First-principles data

## cleavage of AlHCl2* into AlCl2* and H* on the Al/Cu-terminated (101) surface of θ-phase CuAl2
RPBE//rev-vdW-DF2 results
transition-state energy relative to the adsorbed reactant: 0.11 eV
ETS − E(gas-phase reactant): -0.66 eV

## gaseous Ir(NMe2)3, name: tris(dimethylamido)iridium
G0W0@ωB97X-D3(BJ)//ωB97X-D3(BJ) results
remark: not checked against measurements
binding energy of occupied level 1 counted down from the HOMO, degenerate levels counted once: 6.7 eV
binding energy of occupied level 2 counted down from the HOMO, degenerate levels counted once: 7.4 eV
binding energy of occupied level 3 counted down from the HOMO, degenerate levels counted once: 7.6 eV
binding energy of occupied level 4 counted down from the HOMO, degenerate levels counted once: 9.0 eV
binding energy of occupied level 5 counted down from the HOMO, degenerate levels counted once: 12.5 eV
binding energy of occupied level 6 counted down from the HOMO, degenerate levels counted once: 12.9 eV

## zinc-blende ZnS, Au_Zn defect, total magnetic moment 1 μB for q = 0 and 0 μB for q = -1
DD-r2SCAN results
mass-weighted structural difference ΔQ = (Σ mi ΔR_i²)^½ between charge states 0 and -1: 5.66 amu^½ Å
maximum ionic displacement between the 0 and -1 charge states: 0.34 angstrom

## ordered Hf0.5Zr0.5O2 in Pc, Co_Hf defect, polar orthorhombic phase, Hf and Zr in alternate (001) planes, charge 0, spin 5/2, about C1 symmetry, nucleus: Zr with 7 O at 2.05 to 2.29 Å, 3.65 Å from the atom with the most spin
HSE06 results
remark: hardly checked against measurements for such a metal; a lower, rearranged state exists; the isotropic part lacks core polarization
axial hyperfine parameter b of ⁹¹Zr (defined by A∥ = a + 2b): -0.44 MHz

## aluminum nitride, Hf_Al–Hf_Al center, charge -1, spin 1/2, about Cs symmetry, nucleus: Al with 4 N at 1.86 to 1.90 Å, 3.3 Å from the atom with the most spin, mean of 2 alike
DD-PBE0 on HSE06 geometries results
aluminum-27 nuclear quadrupole coupling eQV_zz/h: 2.26 MHz
Voronoi atomic spin population ρ: 0.007 electrons

## elementary reaction Si3H8* → SiH3SiHSiH3* + H* on the Si-terminated (111) surface of C54-phase TiSi2 at a preadsorbed F coverage of 15.4 nm⁻², in-plane cell area 1.36 nm²
rev-vdW-DF2 results
remark: this method missed its lab check on clean surfaces' barriers; the layer has a lower arrangement that the search missed; the surface itself rearranges; counts from the reactant's rearranged layer; the top may be too high, as its layer is in a higher form than the reactant's; may include a further rebuilding of the surface
ETS − E(gas-phase reactant): 2.12 eV

## amorphous oxide of In and Ga in the atomic ratio 2:1, O atom (bonded to 2 In and 1 Ga; 3.49 Å from the defect) at an O vacancy (charge 0; the missing O was bonded to 4 In; nearest metals In at 1.8 Å, In at 2.1 Å, In at 2.3 Å, In at 2.7 Å and Ga at 3.7 Å)
LAK on r2SCAN geometries results
remark: such values missed their lab check; a learned potential made the glass
¹⁷O quadrupole coupling C_Q (eQV_zz/h): 3.11 MHz

## (110)-oriented silicon in which every top surface atom carries one H atom, etch step (*Si)(*SiH)2Si(CH3) + HCl(g) → (*Si)(*SiH)SiCl(CH3) + *SiH2 (HCl breaking the Si-Si chain bond), simulation cell of 1.25 nm²
r2SCAN+rVV10 results
Si-Cl distance at the transition state (a bond that the reaction forms): 2.80 Å
Si-H distance at the transition state (a bond that the reaction forms): 1.61 Å
scissile Cl–H bond length in the transition structure: 2.11 angstrom
scissile Si–Si bond length in the transition-state geometry: 2.88 angstrom
transition-state imaginary frequency ν‡ (lower limit): 272 cm-1

## (100)-oriented TiN with 5.6 × 10¹⁴ oxygen atoms/cm² added to its bare surface, recoil ejection of TiO2 from the surface, single trajectory, E_recoil = 16.89 eV, TiO2 with its bridging ligands kicked collectively along the outward normal, 2 Ti–N + 2 O–Ti bonds to the surface, Ti depth 1.04 Å below the top atom, cell area 0.71 nm², 0 K
r2SCAN molecular dynamics results
z(92.36 fs) − z(0) for TiO2: 3.51 angstrom
z(117.52 fs) − z(0) for TiO2: 4.03 angstrom

## 4H-SiC in P63mc, P on Si's site next to a vacancy of Si, 4H polytype, charge -1, Cs symmetry, local vibrational mode: the highest of 2, mainly a stretch of C-P
r2SCAN results
kinetic energy distribution (KED) fraction for one carbon atom 1.70 Å from the defect's phosphorus: 0.75
mode kinetic energy fraction on the defect P: 0.13

## Ruddlesden-Popper phase Ba4Ti3O10, (001) film, -2% biaxial strain, Fmm2
PBEsol results
remark: not checked against measurements
computed bandgap: 1.80 eV

## free-standing (111) slab of polar orthorhombic (Pca21) HfO2 with 6 cation layers, Ps ∥ c, OH⁻-covered positive face and H⁺-covered negative face (1 each), 2 Y on Hf and 1 V_O per 45 Å² cell, dopants in the surface cation layer under the OH⁻
r2SCAN+rVV10 results
remark: not checked against measurements; includes a lasting rearrangement of the host
site-averaged yttrium effective coordination number: 6.0
average nearest-neighbor bond length of Y: 2.296 angstrom
average Bader charge on the yttrium atoms: 2.25 e
shortest Y–Y distance: 3.48 angstrom
minimum Y–oxygen vacancy separation: 3.42 angstrom
mean change in the vectors of bonds distant from the dopant sites: 0.00 angstrom